First-principles data

- α-AlF3(11-20), reaction Al* + 3 F* + 3 HI(g) → Al vacancy + AlI3(g) + 3 HF(g) at a top Al atom (originally bonded to 5 F), 1.39 nm² cell: RPBE//r2SCAN+rVV10 (remark: r2SCAN+rVV10 missed its lab check on which materials etch) overall reaction energy per atom removed 3.06 eV
- ScF3(100) surface at a six-coordinate site, reaction Sc* + 3 F* + CH3OH(g) → Sc vacancy + ScF2(OCH3)(g) + HF(g) at a top Sc atom (originally bonded to 6 F), 1.62 nm² cell: ωB97M-V//r2SCAN+rVV10 (remark: r2SCAN+rVV10 missed its lab check on which materials etch; includes a rearrangement of the surface; the vacancy's form may be peculiar to r2SCAN+rVV10) overall reaction energy per atom removed 5.07 eV
- amorphous GaF3, reaction Ga* + 3 F* + 3 C2H6(g) → Ga vacancy + Ga(C2H5)3(g) + 3 HF(g) at a top Ga atom (originally bonded to 5 F), 1.39 nm² cell: rev-vdW-DF2//r2SCAN+rVV10 (remark: r2SCAN+rVV10 missed its lab check on which materials etch; one site of one small amorphous model) overall reaction energy per atom removed 5.44 eV